Computed values

## α-Al2O3 (R-3c), Mo incorporated on the Al sublattice (Mo_Al), charge +2, spin 1/2, about C1 symmetry, nucleus: Al with 6 O at 1.83 to 2.00 Å, 3.58 Å from the atom with the most spin
r²SCAN on HSE06 geometries results
quadrupole coupling constant CQ(²⁷Al): 3.05 MHz
Voronoi atomic spin population ρ: 0.006 electrons

## wurtzite AlN (P63mc), Pt on Al's site, charge -1, spin 1, about Cs symmetry, nucleus: Al with 4 N at 1.82 to 1.90 Å, 3.04 Å from the atom with the most spin, mean of 2 alike
r²SCAN on HSE06 geometries results
quadrupole coupling constant CQ(²⁷Al): -4.99 MHz
Voronoi atomic spin population ρ: 0.013 electrons